First-principles data

NbWRuC₃ [Cm, #8] was studied in HSEsol, where its DOS near EF (about ±0.2 eV) equals 0.193 states/eV per atom.

Be₆TeO₅ [P31m, #157] was studied in DFT (LDA), where its E_f equals -2.21 eV per atom.